bare Ru(0001) surface, C atom (in C2H6Al; bonded to 3 H and Al) of the adsorbed product of the step AlMe3 → AlMe2* + Me*, coverage 0.99 per nm² by PBEsol ΔSCF on r²SCAN+rVV10 geometries (remark: not checked against measurements; the product may have lower forms) => C 1s binding energy shift relative to C bonded to 3 H and Al in gas-phase trimethylaluminum, with the work function of the adsorbate-free surface added -0.90 eV
(101)-oriented α-cristobalite SiO₂ with a single-silanol surface concentration of 4.9 × 10¹⁴ cm⁻², C atom (in a molecule with no bond to the surface; bonded to 2 H, C and Ru; one of 2 alike) of intact adsorbed (2,4-dimethylpentadienyl)(ethylcyclopentadienyl)ruthenium, coverage 0.61 per nm² by HSE06 ΔSCF on r²SCAN+rVV10 geometries (remark: not checked against measurements) => core-level C 1s binding-energy shift (relative to C bonded to 2 H, C and Ru in gaseous Ru(EtCp)(dmpd)) 0.12 eV